Computed values

1. SnCdAsSb (R3m), +4.5% uniaxial strain along [0001], other dimensions held: HSE12 E_strain 12.86 meV/atom, stress along the uniaxial loading direction (positive for tension) 2.580 GPa
2. SrBaO4 (Cmmm): RS-DDH calculated energy gap 5.5 eV